DFT (PBEsol) gives a (101̄0)-cut slab of Co₃SnTa₂ (ca. 13 Å thick, in the ordered crystal's own setting, outermost Co sites occupied by Fe) (remark: doubtful) a density of states within about 0.2 eV of the Fermi level of 1.187 states/eV per atom, a spin polarisation near the Fermi level of 5.92 % and a largest spin moment on one atom of 2.498 μB. DFT (r2SCAN) predicts that a MoV₅(110) slab (#12) (film thickness 11.0 Å) has a density of states within about 0.2 eV of the Fermi level of 1.433 states/eV per atom. BEEF-vdW gives B₂Nb₃ (#127) a density of states within about 0.2 eV of the Fermi level of 0.271 states/eV per atom. DFT (PBEsol) gives Hf2PtAu (P21/m) a density of states within about 0.2 eV of the Fermi level of 0.563 states/eV per atom, a shear modulus (Hill average) of 49.81 GPa, a Young's modulus (Hill average) of 136.3 GPa, a Poisson's ratio (Hill average) of 0.368, a longitudinal speed of sound in a polycrystal of 3.812 km/s and a transverse speed of sound in a polycrystal of 1.740 km/s. r²SCAN+D3(BJ)+SOC gives a Ge₂Pd₃SiTi₃(101̄0) slab (#189) (film thickness 17.0 Å) a density of states within about 0.2 eV of the Fermi level of 0.677 states/eV per atom. GAM predicts that a Heusler NbNi₂Sn(110) slab (film thickness 8.7 Å) has a density of states within about 0.2 eV of the Fermi level of 0.621 states/eV per atom. mBEEF predicts that NbSiTi (#189) has a density of states within about 0.2 eV of the Fermi level of 0.747 states/eV per atom. DFT (r2SCAN) predicts that a Rh₅V₄(100) slab (#139) (film thickness 8.0 Å) has a density of states within about 0.2 eV of the Fermi level of 1.281 states/eV per atom. hybrid DFT (HSE06) predicts that the (11-20) surface of In2AuCoSb2 (R-3m) (4.4 Å film) has a density of states within about 0.2 eV of the Fermi level of 0.357 states/eV per atom. vdW-DF2 gives a (101)-cut slab of IrNb (thickness ≈ 9 Å, V substituted for the outermost Nb) a density of states within about 0.2 eV of the Fermi level of 0.968 states/eV per atom, a spin polarisation near the Fermi level of 13.13 % and a largest spin moment on one atom of 1.474 μB. optB86b-vdW predicts that a (10-10) film of HfNbCSn (about 8 Å thick, with Pb for the outermost Sn) has a density of states within about 0.2 eV of the Fermi level of 0.734 states/eV per atom. HISS+SOC gives AgAuIn (#107) a density of states within about 0.2 eV of the Fermi level of 0.251 states/eV per atom and a mean Fermi velocity of 13.55 10⁵ m/s.